Computed values

Calculations on Cu on Mg's site in MgO [Fm-3m] (neutral, 1 unpaired electron) with HSE06 (remark: its small supercell probably lowers the symmetry; from a small supercell, whose images affect the defect strongly) yield an on-site force constant of Cu (softest direction) of 10.4 eV/Å², an on-site force constant of Cu (intermediate direction) of 10.4 eV/Å² and an on-site force constant of Cu (stiffest direction) of 13.9 eV/Å².
Calculations on the band of the free N-H stretch of hydrogen-bonded NH2 bonded to Si (the higher in wavenumber of 2 such; one mode per cell) at the reacting site after the step N-HfCl(NH2)2* + NH3 → N-Hf(NH2)3* + HCl (earlier: HfCl4 binds at N-H and loses Cl as HCl, then NH3 replaces the grafted group's Cl with NH2, releasing HCl (twice)) on β-Si$_{3}$N$_{4}$(0001) covered with NH$_{2}$ (6.0 nm⁻²) and NH (6.0 nm⁻²) (supercell cross-section 1.5 nm²) with rev-vdW-DF2 (remark: such values missed their lab check in r2SCAN+rVV10; the product may have lower forms) yield a harmonic wavenumber of 3438 cm-1.
With harmonic transition-state theory on r2SCAN+rVV10//rev-vdW-DF2, we obtain for CH$_{2}$* → CH* + H* over the clean Al-terminated D023-ZrAl$_{3}$(110) surface (remark: the same calculation in rev-vdW-DF2 missed its lab check on barriers) a log10 of the forward rate constant in s⁻¹ (200 °C) of 0.9, a log10 of the forward rate constant in s⁻¹ (300 °C) of 3.1, a log10 of the forward rate constant in s⁻¹ (400 °C) of 4.6 and a log10 of the backward rate constant in s⁻¹ (300 °C, per site at unit coverages) of 4.5.
Calculations on the etch step (*O)3Si(NH2) + HF(g) → (*O)2SiF(NH2) + *OH (HF breaking the Si-O back bond) on α-cristobalite SiO2(101) with 4.9 NH2 per nm² (1.63 nm² cell) with rev-vdW-DF2//r2SCAN+rVV10 (remark: r2SCAN+rVV10 missed its lab check on barriers; a higher saddle may lie on the way; the saddle covers only a later part of the step; the saddle covers only part of the step; the surface is metastable, as it has a lower form) yield a reverse barrier of 0.50 eV.
With optB88-vdW//rev-vdW-DF2, we obtain for the breakup of surface-bound HCOOH into adsorbed HCO and OH fragments on the (110) face of molybdenum already carrying 7.1 CO per square nanometer (cell cross-section 1.12 nm^2) (remark: the same calculation in rev-vdW-DF2 missed its lab check on clean surfaces' barriers; the layer rearranges into a higher form than its reference, and a lower one may exist) a reverse activation barrier from the separately adsorbed products of 1.59 eV.
With r2SCAN, we obtain for AlN (wurtzite), Mg content 16.7% and Hf content 16.7% of cation sites (Al$_{32}$Mg$_{8}$Hf$_{8}$N$_{48}$ SQS (one configuration), (0001) film strained biaxially by +1%, homogeneous +P to -P or reverse switching through the layered hexagonal structure) (remark: the same calculation in r2SCAN+rVV10 missed its lab check; real films switch at far lower fields) an intrinsic coercive field from the path's steepest slope (forward) of 20.5 MV/cm and an intrinsic coercive field from the path's steepest slope (backward) of 19.8 MV/cm.
With HSE06, we obtain for Si on Al's site next to interstitial N in wurtzite AlN [P63mc] (charge +1, spin 1/2, about Cs symmetry, nucleus: Al with 5 N at 1.90 to 2.17 Å, 2.17 Å from the atom with the most spin) (remark: the isotropic part lacks core polarization) an isotropic ²⁷Al hyperfine coupling a of -6.28 MHz and an axial ²⁷Al hyperfine coupling b (A∥ = a + 2b) of 0.50 MHz.
With HSE06 ΔSCF on r2SCAN+rVV10 geometries, we obtain for a C atom (in C11H24N3Zr; bonded to H, 2 C and Zr; one of 5 alike) of reacted ZrCp(NMe2)3 (turned into C11H24N3Zr (with H from the slab, on O)) on amorphous Al$_{2}$O$_{3}$ surface at a coverage of 7.2 OH per nm² (surface concentration Γ = 0.45 nm⁻²) (remark: its lab check passed, but had no case like this; one small patch, and a learned potential made the glass; the surface is metastable, as it has a lower form; other products may be lower) a core-level C 1s binding energy (from the vacuum level of the adsorbate-free surface, calibrated to one measured line) of 290.49 eV.
Calculations on interstitial I diffusion in ruthenium monoaluminide [Pm$\bar{3}$m] (ground state I on an Al site with the Al atom pushed out, 1 bar I2, dilute limit, no compound formation) with r2SCAN + harmonic transition-state theory (remark: not checked against measurements; the lowest interstitial has a host atom off its site, which may take a high barrier to reach; the small cell strains the interstitial, raising its energy; the small cell strains the saddle, raising its energy; reaching this path from the most stable site may cost more) yield a log10 of the permeability in atoms/(m s) (100 °C) of -117.6, a log10 of the permeability in atoms/(m s) (400 °C) of -57.3 and a log10 of the permeability in atoms/(m s) (800 °C) of -29.3.
With DD-r2SCAN, we obtain for $\mathrm{Ta_{Hf}}$ in hafnium zirconate [Pc] (total spin moment of 0 μB in the -3 charge state and 1 μB in the -4 charge state) (remark: the host itself traps this carrier about as well) a transition level above valence band (-3/-4) of 5.81 eV and a transition level below conduction band (-3/-4) of 0.52 eV.
With HISS, we obtain for the $\mathrm{H_{i}}$-$\mathrm{As_{Ga}}$ complex in ZB gallium monoarsenide (total spin moment of 1 μB in the 0 charge state and 0 μB in the -1 charge state) (remark: one charge is never the lowest (negative U); such values missed their lab check) a vertical emission energy if radiative (electron capture at charge 0) of 0.32 eV, a vertical photoionization energy (electron release from charge -1) of 0.56 eV, a vertical emission energy if radiative (hole capture at charge -1) of 1.16 eV and a vertical photoionization energy (hole release from charge 0) of 1.40 eV.
With r2SCAN, we obtain for NbAl3 [I4/mmm] (D022 structure, under a constant hydrostatic pressure of 4 GPa, in tension along [100], other stresses relaxed, stress and strain counted from the hydrostatic state) (remark: past the first instability in r2SCAN) a transverse strain (along [010], at 15% tensile strain) of -5.8 %, a transverse strain (along [010], at 16.2% tensile strain) of -6.9 % and a transverse strain (along [010], at 17.5% tensile strain) of -10.8 %.
Calculations on a shorted capacitor of wurtzite Al0.67Sc0.33N (0001) between Pt(111) electrodes (8 cation planes thick, ordered alloy with zigzag chains of the rarer cation, fcc Pt strained to fit the film, abrupt single-domain model, with Ru in place of the metal of the electrode's first plane at its top interface, polarized away from the top interface) with TASK on r2SCAN+rVV10 geometries (remark: not checked against measurements; an electrode reconstructed) yield an out-of-plane electric field in the film (negative if it opposes the polarization) of 4.2 MV/cm.
With ωB97X-D3(BJ), we obtain for the transition state of the gas-phase oxidative addition Rh(EtCp) + CH4 → RhH(EtCp)(CH3) (singlet pathway, elementary step 2 of 2) a C-H distance (bond that the reaction breaks) of 1.39 Å, a C-H Mayer bond order (bond that the reaction breaks) of 0.47, a Rh-C distance (bond that the reaction forms) of 2.16 Å, a Rh-C Mayer bond order (bond that the reaction forms) of 0.58, a Rh-H distance (bond that the reaction forms) of 1.60 Å and a Rh-H Mayer bond order (bond that the reaction forms) of 0.53.
With PBEsol on HSE06 geometries, we obtain for B on Si's site next to interstitial F in 4H-SiC [P63mc] (4H polytype, charge -1, spin 1/2, on the quasi-cubic site of Si, about C1 symmetry, nucleus: C with 4 Si at 1.88 to 1.91 Å, 3.31 Å from the atom with the most spin) (remark: this charge is never the stable one) an isotropic ¹³C hyperfine coupling a of 25.4 MHz, an axial ¹³C hyperfine coupling b (A∥ = a + 2b) of 2.69 MHz and a net spin on the atom (in its Voronoi cell) of 0.027 electrons.
With a collision-limit estimate on r2SCAN-D4//PBE0-D3(BJ) with Lindemann falloff, we obtain for the gas-phase reaction CH2CHNCCH2 → CH2CN + CH2CH (remark: not checked against measurements) a log10 of an upper bound on the rate constant in s⁻¹ (300 °C, in 100 Pa of N2) of -6.0.